Simulation summary

## CsCdCl2Br in P4/mmm, V_Br[0], 40-site supercell, all Δμ = 0 relative to the elemental phases
DFT-PBEsol results
remark: doubtful
formation enthalpy: 2.21 eV

## MnFeAl in P4/nmm, (110) face, 7.9 Å thick film
PBEsol+DMFT results
largest paramagnetic-state d-shell local moment at long times: 1.720 μ_B
largest equal-time local magnetic moment of any d shell: 2.298 μ_B

## BaGa in R-3m, O_i[0], 28 atoms/cell
DFT-PBEsol results
remark: doubtful: the moment doesn't fit the electron count, so bands are partly filled on this k-mesh
net spin magnetic moment per cell: 0.717 μ_B
maximum atom-resolved spin moment: 0.013 μ_B

## Rh3Pt in P4/mmm, (110) face, 3.8 Å thick film
TASK results
E_vac − EF: 5.07 eV